Computed values

PBE predicts that RuIr6 (100) [C2/m, monoclinic] (8.5 Å thick film) has a DOS within ~0.2 eV of E_F of 1.205 states/eV per atom.

SevenNet-0 (machine-learned potential) predicts that neutral Se on the Mo site (site 4 of 4) in ordered MoS1.25Se0.75 [P3m1, trigonal] (36-atom supercell, elemental reference states) (remark: doubtful: it includes the strain energy of another functional's geometry) has a formation energy E_f of 4.91 eV.

PBE predicts that HfMoN2 (11-20) [P-6m2, hexagonal] (4.5 Å thick film) has a work function of 3.62 eV.

PBE0@PBE predicts that Y2O2Se [P-3m1, trigonal] has a calculated energy gap of 3.95 eV.

LDA gives a neutral H interstitial in Cu3Sn [P63/mmc] (24-atom cell, Cu-rich) (remark: doubtful: it includes the strain energy of another functional's geometry) a formation energy E_f of 0.42 eV.

PW91 gives a nanosheet of HfPtS4 an E_vac − E_VBM of 6.15 eV.

PBE+D3(BJ) predicts that a nanosheet of TiSnSe4 [C2/m, monoclinic] (layer count 2) has a cleaving energy of 0.42 J/m2.

PBE gives a Cl dopant on a C site in TaVC [P3m1, trigonal] (1 in every 9 substituted) a DOS within ~0.4 eV of E_F of 0.575 states/eV per atom.

PBE+D3 gives the (010) surface of GaAlN2 [Cm] (6.3 Å film) an E_vac − E_VBM of 5.88 eV.

HSE06 predicts that ordered Mg0.5Zn0.5O [P-4m2, tetragonal] has a calculated energy gap of 3.56 eV. Experimentally, Mg0.5Zn0.5O (alloy) has a band gap of 4.5 eV (film).

LDA gives HfTiC (11-20) [R3m, rhombohedral] (7.9 Å thick film) (remark: doubtful: it includes the strain energy of another functional's geometry) a surface energy per unit area of 3.13 J/m2.

PET-MAD-S 1.6 (machine-learned potential) predicts that Si3GeSn2 [I-4m2, tetragonal] (remark: without LO-TO splitting) has an ω_max(Γ) of 369 cm^-1.

PBEsol predicts that a nanosheet of WReMoS6 has a formation energy of -0.74 eV/atom.

PBE gives YScAlInN4 [Pmm2, orthorhombic] a formation energy of -0.94 eV/atom.

PBE gives Cd5S2SeTe2 (11-20) [R3m, rhombohedral] (6.5 Å thick film) a calculated direct gap E_g,dir of 1.593 eV.

PBEsol predicts that neutral C on the P site in Nb4BCP2 [P-3m1, trigonal] (32-site supercell) has an average outward breathing displacement of the defect's nearest neighbours of -0.117 Å and a maximum atomic displacement in the host lattice of 0.119 Å.